When Cd₈Ga₈AsP₇S₈ (P1, triclinic) is calculated with r2SCANh, the net spin moment is 0.0 Bohr magnetons per atom. We ran derived from HSE06, and from the study of self-trapping (r2SCAN, with the carrier's self-interaction removed), with any spin-orbit correction on SnGeO4 (P-421m) and found that its calculated band gap (including any spin-orbit correction) minus the self-trapped hole level depth is 1.72 eV. We ran r2SCAN, harmonic on NaTaO3 (R3c) and found that its lowest optical phonon frequency ω_opt(Γ) in r2SCAN (< 0 if imaginary) is 77 cm-1, its highest Γ-point phonon frequency without LO-TO splitting (r2SCAN) is 953 cm-1, its minimum r2SCAN phonon frequency at cell-doubling zone-boundary points (negative if imaginary) is 67 cm-1, its wavenumber of the largest imaginary mode at the r²SCAN level (written as negative, 0 if absent) is 0 cm-1, its maximum phonon frequency (r2SCAN) is 953 cm-1 and its mode-averaged phonon frequency ω_avg from the r2SCAN meta-GGA is 327 cm-1. We ran DFT-HSE06 on Tl₂Ti₄O₉ (C2/m, monoclinic) and found that its calculated lowest direct bandgap is 4.06 eV. We ran r2SCAN+rVV10 on La₅Bi₂Sb₂ (C2/m, monoclinic) and found that its K0 is 45 GPa. We ran DFT-r2SCAN on Tl₂SiSe₃ (P-1, triclinic) and found that its shear modulus G is 7 GPa and its Young's modulus is 18 GPa. When wolframite-type magnesium tungstate (P2/c, monoclinic) is calculated with DFT-r2SCAN, the crystal density is 6.91 g/cc, the signed distance to the hull of all other phases (positive above) is -99 meV per atom and the cohesion energy is 6.15 eV/atom. When it is measured, the density is 6.89 g/cm³. When chalcopyrite BeSnP₂ is calculated with evGW0 from r2SCAN, the minimum direct band gap (evGW0) is 1.96 eV. When wurtzite-derived cadmium germanium nitride is calculated with the study of doping limits (r2SCAN, against HSE06's band edges), the n-type doping limit below the conduction band minimum is -1.14 eV, the Fermi-level limit for hole doping, measured upward from the top of the valence band is 1.43 eV and the lesser of the p-type doping limit above EV and the n-type doping limit below EC is -1.14 eV. We ran DFT-r2SCAN on Y₂Pt₃Cu (R-3m, rhombohedral) and found that its formation energy from the elements is -1.0 eV/atom. When the Pt₇Au(111) surface (Fm-3m, cubic) is calculated with DFT-r2SCAN, the surface formation energy is 1.6 J/m^2. We ran r2SCAN+rVV10 on the tetraphosphorus tetrasulfide(10-4) surface (P2₁/c, monoclinic) and found that its surface formation energy is 0.2 J/m^2. We ran r2SCAN+rVV10 on a neutral Sn-site vacancy in BaAg₆Sn₂ (P4/mmm, tetragonal) (Sn-rich limit) and found that its formation energy E_f is 1.5 eV. When Ge₃TeSe₂ (P3m1, trigonal) is calculated with r2SCAN+rVV10, the lowest energy change on exchanging the positions of two dissimilar atoms is 1.25 eV. When the Dy₄Cu₃Ga(01-15) surface (R-3m, rhombohedral) is calculated with DFT-r2SCAN, the vacuum work function is 3.2 eV. We ran r2SCAN+rVV10 on Fe₅Ga₃ (Cmmm, orthorhombic) and found that its formation energy from the elements is -0.1 eV/atom.